At the r2SCAN level, monoclinic Mn3Te4 (C2/m, monoclinic) shows an unsigned on-site spin magnetic moment (Mn, w/ SOC) of 4.27 μB and a net spin magnetisation including spin-orbit coupling of 13.04 μB per formula unit.
According to r²SCAN+rVV10, monoclinic U2ScRb3S6 (C2/m, monoclinic) has an unsigned on-site spin magnetic moment (U, w/ SOC) of 2.37 μB and a net spin magnetisation including spin-orbit coupling of 5.77 μB per formula unit.
At the r2SCAN level, monoclinic PuRb3F6 (P2_1/c, monoclinic) shows an unsigned on-site spin magnetic moment (Pu, w/ SOC) of 4.21 μB and a net spin magnetisation including spin-orbit coupling of 4.86 μB per formula unit.
According to r²SCAN+U, monoclinic FeBiSrO4 (P2_1/m, monoclinic) has an unsigned on-site spin magnetic moment (Fe, w/ SOC) of 3.69 μB and an unsigned on-site spin magnetic moment (O, w/ SOC) of 0.16 μB.
According to r²SCAN+U, monoclinic Pu2Ba3O7 (C2/m, monoclinic) has an unsigned on-site spin magnetic moment (Pu, w/ SOC) of 3.37 μB.
At the r²SCAN+U level, monoclinic MoNpCa2O6 (P2_1/c, monoclinic) shows an unsigned on-site spin magnetic moment (Np, w/ SOC) of 1.84 μB, an unsigned on-site spin magnetic moment (Mo, w/ SOC) of 1.68 μB and a net spin magnetisation including spin-orbit coupling of 4.88 μB per formula unit.
According to r²SCAN+rVV10, MgMnTe2 (P-4m2) has an unsigned on-site spin magnetic moment (Mn, w/ SOC) of 4.36 μB.
At the r²SCAN+U level, orthorhombic WFe2O6 (Pnnm, orthorhombic) shows an unsigned on-site spin magnetic moment (Fe, w/ SOC) of 3.92 μB.
At the r²SCAN+U+rVV10 level, triclinic Sn2CrF6 (P-1, triclinic) shows an unsigned on-site spin magnetic moment (Cr, w/ SOC) of 3.01 μB.
At the r2SCAN level, orthorhombic AlAu3Mn (Cmcm, orthorhombic) shows an unsigned on-site spin magnetic moment (Mn, w/ SOC) of 4.12 μB.
At the r²SCAN+U level, Cs2KPu3O12 (R-3m) shows an unsigned on-site spin magnetic moment (Pu, w/ SOC) of 1.00 μB and a net spin magnetisation including spin-orbit coupling of 0.97 μB per formula unit.
At the r2SCAN level, tetragonal Al3AuCe (I4mm, tetragonal) shows an unsigned on-site spin magnetic moment (Ce, w/ SOC) of 0.91 μB.